DFT results

According to HSE, a neutral Pt-on-Ni antisite (site 1 of 2) in CoNi6Pt (No. 187) (supercell of 24 atoms) (remark: doubtful: the cells may be in different spin or electronic states, so their differences needn't come from the stated change) has an average DOS within approximately ±0.4 eV of the Fermi level of 0.266 states/eV per atom, a degree of spin polarisation around EF of -25.38 %, a net spin magnetization integrated over the cell of 23.17 Bohr magnetons and a largest local magnetic moment (spin contribution) of 2.221 Bohr magnetons.
According to r2SCAN+SOC, Ge3MoNi2 (No. 26) has an average DOS within approximately ±0.4 eV of the Fermi level of 0.299 states/eV per atom.